DFT results

compound	functional	remark	result
O diffusion along the Σ3 (112)[1-10] symmetric tilt grain boundary in fcc Ir	RPBE	the same calculation in r2SCAN missed its lab check	migration barrier of the interstitial O (along [1-10]) 1.01 eV; migration barrier of the interstitial O (along [11-1]) 1.66 eV
O diffusion along the Σ7 (321)[-111] symmetric tilt grain boundary in bcc Mo	RPBE	the same calculation in r2SCAN missed its lab check	migration barrier of the interstitial O (along [-111]) 0.44 eV; migration barrier of the interstitial O (along [1-45]) 2.35 eV